| Formula | Space group | Case | Theory | Work function Φ [eV] |
|---|---|---|---|---|
| cubic Ni2MnMg3 | Fd-3m | (100) facet, outermost layer 2 Ni, subsurface Mg | r2SCAN | 3.95 |
| Nb8Ru | I4/mmm | (101) surface, ending in half a plane of Nb2Ru over 3 Nb | r2SCAN | 3.67 |